{"formula": "GaN(0001) (initially 0.75 ML NH₂ + 0.25 ML NH₃ filling the Ga top sites) with 1.0 Cl atoms per nm² in place of NH₂", "case": "cell area 1.05 nm²", "xc": "RPBE//r²SCAN+rVV10", "remark": "the polar slab has an unscreened field", "vacuum level shift relative to the unmodified surface, referenced to the electrostatic potential deep in the slab [eV]": 0.30}
{"formula": "tetragonal SrTiO₃(001) with TiO₂ termination, initially bare, after uptake of 5.0 HCl/nm²", "case": "cell area 1.21 nm²", "xc": "RPBE//r²SCAN+rVV10", "remark": "a rebuilt layer, which a real surface needn't reach", "vacuum level shift relative to the unmodified surface, referenced to the electrostatic potential deep in the slab [eV]": 1.32}